Computed values

According to r2SCAN, RbGd$_{2}$F$_{7}$ (No. 65) has a Curie Weiss temperature of -1.4 K.
At the HSE06 level, InI (Cmcm) shows a computed band gap of 1.4 eV.
At the r2SCAN level, K3In(AsO4)2 (C2/m) shows a mean electron mass of 0.48 m_e.
According to HSE06, Pb2PaVO6 (P21/c) has a computed band gap of 2.5 eV.
At the r2SCAN+U level, CaLa3Mn4O10 (Pc) shows an electrons per atom (filled shells, O 2p) of 5.0 and a band centre from the valence band top (filled shells, O 2p) of -3.96 eV.
According to r2SCAN, RbKOsF$_{6}$ (No. 149) has a site moments (Os) of 1.03 μB.
According to r2SCAN, Sr2In3 (Fdd2) has a width of hyperbolic range of 0.00 eV and a mean interband ε2 from 800 to 2500 nm of 38.
At the r2SCAN+rVV10 level, Y$_{5}$HfSb$_{6}$ (No. 12) shows a nearest neighbours (Hf–Sb) of 2.95 Å and a nearest neighbours (Y–Sb) of 3.05 Å.
At the r2SCAN+rVV10 level, SbP$_{2}$O$_{6}$F$_{2}$ (No. 147) shows an electrons per atom (filled shells, Sb 5s) of 1.3, a band centre from the valence band top (filled shells, Sb 5s) of -7.71 eV, an electrons per atom (filled shells, Sb 5p) of 1.2, a band centre from the valence band top (filled shells, Sb 5p) of -8.05 eV, an electrons per atom (filled shells, P 3p) of 1.0 and a band centre from the valence band top (filled shells, P 3p) of -7.54 eV.
According to r2SCAN shifted to the HSE06 gap, Ge2Ta2O7 (Cmc21) has a refractive index at long wavelengths of 2.25, an electronic permittivity of 5.04, a refractive index at 589 nm of 2.33, a birefringence at long wavelengths of 0.038, a birefringence at 589 nm of 0.044 and a Abbe number of 21.
At the r2SCAN level, AgGa$_{2}$ (No. 123) shows an electrons per atom (filled shells, Ag 4d) of 9.7, a band centre from the Fermi level (filled shells, Ag 4d) of -5.67 eV, an electrons per atom (filled shells, Ga 4s) of 1.2, a band centre from the Fermi level (filled shells, Ga 4s) of -6.40 eV, an electrons per atom (filled shells, Ga 4p) of 2.1 and a band centre from the Fermi level (filled shells, Ga 4p) of -3.74 eV.
According to r2SCAN, monoclinic Nb$_{6}$C$_{5}$ has a states at the Fermi level per eV per atom of its element (Nb 4d) of 0.55 and a states at the Fermi level per eV per atom of its element (C 2p) of 0.11.
According to r2SCAN+U, Ag$_{3}$FeO$_{4}$ (No. 121) has a states at the Fermi level per eV per atom of its element (Ag 4d) of 0.46, a states at the Fermi level per eV per atom of its element (Fe 3d) of 0.22 and a states at the Fermi level per eV per atom of its element (O 2p) of 0.53.
As measured, AgI (phase not stated) has a formation enthalpy of -61.84 kJ/mol (298 K). According to r2SCAN+rVV10, tetragonal AgI has an energy of formation of -0.3 eV/atom.
According to r2SCAN+U, KNpO$_{2}$(NO$_{3}$)$_{3}$ (No. 15) has a sizes of spin moments (with spin-orbit coupling, Np) of 0.72 μB and a net spin moment (with spin-orbit coupling) of 0.93 μB per formula unit.
According to r2SCAN, Pt$_{4}$GeSi$_{3}$ (No. 6) has an electrons per atom (filled shells, Si 3p) of 2.7 and a band centre from the Fermi level (filled shells, Si 3p) of -5.23 eV.